{"formula": "stannite Cu2ZnGeSe4", "case": "at 1 GPa", "xc": "r2SCAN", "lattice parameter a [Å]": 5.554, "cell parameter along the c axis [Å]": 11.14, "density [g cm⁻³]": 5.614, "avg. NN distance rNN [Å]": 2.395, "minimum first-shell distance around Cu [Å]": 2.381, "maximum first-shell bond length around copper [Å]": 2.381, "experiment": "Cu2ZnGeSe4 (stannite, I-42m) at ambient pressure: a = 5.622, c = 11.06 Å (300 K); Cu2ZnGeSe4 (tetragonal stannite, I-42m) at ambient pressure: density = 5.5 g/cm³ (observed)"}